formula  system  theory  remark  result
C on O's site near the interface of amorphous HfO2 on amorphous InGa3Zn2O8  1.9 Å into the amorphous InGa3Zn2O8 from interface 1  HISS  one site in one model; one charge is only metastable; the glass itself may hold the carrier; includes a wider rearrangement of the stack; the same calculation in HSE06 missed its lab check  Fermi level above the amorphous InGa3Zn2O8 VBM at which charge states +4 and +2 have equal formation energy 3.93 eV; Fermi level above the amorphous InGa3Zn2O8 VBM at which charge states +2 and -2 have equal formation energy 4.47 eV
O-site N with added H close to the a-Al2O3/a-InGa3Zn2O8 interface  at a depth of 6.3 Å in amorphous InGa3Zn2O8 from interface 1  HSE06  one site in one model; one charge is only metastable; the passivant doesn't stay bonded at the defect; includes a wider rearrangement of the stack; an unsure charge correction; this method missed its lab check  Fermi level above the amorphous InGa3Zn2O8 VBM at which charge states +4 and +3 have equal formation energy 4.51 eV